Calculated properties

Within PBE, Ge₂BiGa₃S₈ (space group C222) (fixed Ge₂BiSb₃S₈ cell) is found to have a mean nearest-neighbor separation of 2.454 Å and a mean Ga-site bond distance (CN = 6) of 2.619 Å.

HfMo₂Si₂ (space group I4/mmm) (fixed HfNi₂Si₂ cell) was studied in PBE, where its mean nearest-neighbor separation equals 2.327 Å and its mean Mo-site bond distance (CN = 4) equals 2.337 Å.

Within PBE, a sheet of ScCl3 is found to have a mean nearest-neighbor separation of 2.503 Å, a thickness between the outermost atoms of 2.859 Å, a lattice parameter along the a axis of 6.466 Å and a mean Sc-site bond distance (CN = 6) of 2.503 Å.

Within PBEsol, Ga3AlP4 (space group Pmm2) (+3.38% shear strain between [100] and [010]) is found to have a mean nearest-neighbor separation of 2.356 Å, a shortest bond length from P to its first coordination sphere of 2.354 Å and a longest P–neighbour distance in the first coordination sphere of 2.365 Å.